Calculated properties

Calculations on Ni2Pd2Au3In2 in Cm with DFT (PBEsol) yield a volume of 15.6 A^3/atom. With HSE06 hybrid DFT, we obtain for TaMo3Se8 in Pm (remark: doubtful: it includes the strain energy of another functional's geometry) a ΔHf of -0.78 eV/atom. Calculations on a Vac_Sc^{×} center (site 1 of 3) in Sc5As4Se in Immm (30-atom simulation cell, with respect to the elemental phases) with DFT (PBEsol) yield an E_form of 3.88 eV. With HSE06 hybrid DFT, we obtain for Sc4In3N7 in Imm2 a calculated largest gap near EF of 2.221 eV and a calculated occupied-unoccupied gap of 2.221 eV. With HSE06 hybrid DFT, we obtain for the Cd4ZnSeTe4(11-20) surface in R3m (8.9 Å thick layer) an ionisation energy of 5.87 eV. Calculations on the Ba3Al2Ge2(100) surface in Immm (6.5 Å thick layer) with r2SCAN meta-GGA yield an electronic DOS in a window of about ±0.2 eV centered on the Fermi energy of 0.628 states/eV per atom. Calculations on a H_i^{×} center in BaPdSn in P213 (24-atom simulation cell, with respect to the elemental phases) with vdW-DF3-opt2 (remark: doubtful: it includes the strain energy of another functional's geometry) yield an E_form of -0.15 eV. Calculations on Hf4ZrC5 in I4/mmm with PET-OMat-S (machine-learned potential) yield a volume of 12.6 A^3/atom. Calculations on a two-dimensional (2D) nanosheet of InSbTe3 in Pnma (3-layer) with HISS yield a calculated E_gap of 1.06 eV. With HISS, we obtain for Li2PbMnCl6 in R-3 a calculated E_gap of 4.88 eV. Calculations on Li4Bi4SeS3 in Cm with r2SCAN meta-GGA yield a density ρ of 5.636 g cm⁻³, a mean nearest-neighbor separation of 2.522 Å, a lattice constant a of 9.310 Å, a b-axis length of 9.112 Å, a unit cell dimension c of 8.558 Å and a lattice angle β of the conventional cell of 122.5 deg. Calculations on Ti5Te8 in C2/m with DFT (PBEsol) yield an electronic DOS in a window of about ±0.4 eV centered on the Fermi energy of 0.725 states/eV per atom. With r2SCAN meta-GGA, we obtain for the Ti2Ni2Al(101) surface in P4/mbm (9.6 Å thick layer) a mean nearest-neighbor separation of 2.404 Å, an extent of the slab's atomic coordinates along the surface normal of 8.935 Å and a minimum distance between any two atoms of 2.284 Å. With rev-vdW-DF2, we obtain for SrAlInGe2O8 in P3 (remark: doubtful: it includes the strain energy of another functional's geometry) a ΔHf of -2.21 eV/atom. With LDA (VWN), we obtain for ZrPtAl in P-62m (remark: doubtful: the cells may differ in a second way, such as a distortion that only some of them made, so their differences needn't come from the stated change) an electronic DOS in a window of about ±0.4 eV centered on the Fermi energy of 0.635 states/eV per atom. Calculations on hcp Ni in P63/mmc with EV93 yield a total spin moment per cell of 23.61 μ_B and a largest atomic spin magnetic moment of 0.671 μ_B. As measured, Ni (fcc, Fm-3m) has an ordered moment of 0.6 μB (for Ni, 0 K, neutron diffraction). With r2SCAN meta-GGA, we obtain for RhCoZnAl in F-43m an electronic DOS in a window of about ±0.4 eV centered on the Fermi energy of 0.458 states/eV per atom. With mBEEF, we obtain for the CdHg2Zn2Te5(010) surface in R3m (4.5 Å thick layer) an ionisation energy of 5.60 eV. Calculations on Mo2RuCu in P4mm with HSE06 hybrid DFT yield a calculated E_gap of 0.00 eV. Calculations on Hf4Zr2CO2 in C2/m with DFT (PBEsol) yield a ΔHf of -1.44 eV/atom. Calculations on an Ir_Zn center in ZnTe in P6422 (1 in every 12 substituted) with HSE06 hybrid DFT yield a calculated largest gap near EF of 0.662 eV and a calculated occupied-unoccupied gap of 0.000 eV. Experimentally, undoped ZnTe (sphalerite, F-43m) has a band gap of 2.25 eV (at Γ). Calculations on AlGaSb2O8 in Cm with DFT-LDA (remark: doubtful: it includes the strain energy of another functional's geometry) yield a ΔHf of -2.04 eV/atom. Calculations on Pd substituting for Pt (next to 3 Ge, 5 Pt and 2 Si) in Pt6Ge3Si in C2/m (1 in 18) with optB88-vdW yield an electronic DOS in a window of about ±0.4 eV centered on the Fermi energy of 0.358 states/eV per atom. With HSE06 hybrid DFT, we obtain for a Cl_S center in Ag2CuSbS4 in I-42m (1 in every 16 substituted) a substitutional energy of -0.18 eV. With DFT (PBEsol), we obtain for a (110) surface slab of Au2Al (thickness ≈ 10 Å, Ag substituted for the outermost Au) a mean nearest-neighbor separation of 2.562 Å, a vertical height h between the lowest and highest atoms of 9.060 Å and a distance from a substituent to the closest unsubstituted atom of the slab of 2.602 Å. With DFT-LDA, we obtain for SnHgSe2 in R3m a bulk modulus of 21 GPa. With PET-OMat-S (machine-learned potential), we obtain for IrNiO4 in P2/c a minimum optical phonon frequency ω_min at the Γ point (imaginary modes negative) of 137.7 1/cm. With v2-sregTM, we obtain for the Pt2GeSi2(100) surface in P21/m (11.9 Å thick layer) an electronic DOS in a window of about ±0.2 eV centered on the Fermi energy of 0.417 states/eV per atom. With PET-MAD-S 1.6 (machine-learned potential), we obtain for Pt4Ag in R-3m a ΔHf of -0.02 eV/atom. With r2SCAN meta-GGA, we obtain for a Ti_Cu^{×} center in Ti2CuAl in Pmmm (periodic cell with 32 atoms) an electronic DOS in a window of about ±0.4 eV centered on the Fermi energy of 0.899 states/eV per atom. Calculations on a two-dimensional (2D) nanosheet of NbS2 in R3m (4-layer) with vdW-DF2 yield an E_vac − EF of 5.69 eV. Calculations on the CdNiF4(100) surface in Cmmm (10.4 Å thick layer) with vdW-DF2 yield a total magnetic moment per atom of 0.33 μB/atom.